With DD-PBE0 on HSE06 geometries, we obtain for v(O) in baddeleyite (zirconium(IV) oxide) (charge +1, spin 1/2, on the O site with 3 Zr at a mean 2.09 Å, about C1 symmetry, nucleus: Zr with 6 O at 2.04 to 2.26 Å, with the most spin) (remark: not checked against measurements) a quadrupole coupling eQVzz/h of ⁹¹Zr of -53.8 MHz.